First-principles data

Ca<sub>2</sub>O<sub>6</sub>SiTi (space group P2<sub>1</sub>/c) by HSE06 hybrid DFT => net magnetic moment μ 0.00 μ_B/atom
AlCe<sub>2</sub>CrO<sub>6</sub> (space group Fm-3m) by r2SCAN meta-GGA => net magnetic moment μ 0.10 μ_B/atom
AlP<sub>5</sub>Si<sub>2</sub> (space group P2<sub>1</sub>) by r2SCAN meta-GGA => net magnetic moment μ 0.00 μ_B/atom
TlSbF6 (space group R-3m) by r2SCAN meta-GGA => net magnetic moment μ 0.00 μ_B/atom
S<sub>6</sub>Sn<sub>2</sub>Te (space group P-31m) by r2SCAN+rVV10 => net magnetic moment μ 0.00 μ_B/atom
CoF<sub>4</sub>Li (space group I4<sub>1</sub>md) by r2SCAN meta-GGA => net magnetic moment μ 0.00 μ_B/atom
Mn<sub>5</sub>O<sub>9</sub>Rb<sub>2</sub> (space group P-3m1) by r2SCAN+U => net magnetic moment μ 0.00 μ_B/atom
O<sub>7</sub>STi<sub>2</sub> (space group P6<sub>2</sub>22) by HSE06 hybrid DFT => net magnetic moment μ 0.00 μ_B/atom
AlB<sub>2</sub>Be<sub>2</sub> (space group R-3m) by r2SCAN meta-GGA => net magnetic moment μ 0.00 μ_B/atom
Cu<sub>2</sub>S<sub>4</sub>TiZn (space group I-4) by r2SCANh => net magnetic moment μ 0.00 μ_B/atom
Li<sub>5</sub>MnO<sub>3</sub> (space group C2/m) by DFT (PBE) => net magnetic moment μ 0.00 μ_B/atom
Ag<sub>3</sub>FeO<sub>9</sub>RhSc<sub>3</sub> (space group Pmm2) by r2SCAN+U => net magnetic moment μ 0.00 μ_B/atom